hexagonal Mo₃TaS₈ (space group P-6m2) ((0001) biaxial strain, ε = +1.5%) was studied in GFN1-xTB (tight binding) (remark: doubtful: it relaxed to a cell whose proportions differ from the given one's by over 8%), where its density of states N(E) averaged over approximately EF ± 0.4 eV equals 0.226 states/eV per atom, its E_strain equals 4.813 meV per atom and its avg. in-plane stress (+ = tension) equals 2.740 GPa. trigonal ReMoS₂Se₂ (space group P3m1) was studied in DFT (LDA), where its density of states N(E) averaged over approximately EF ± 0.4 eV equals 0.421 states/eV per atom.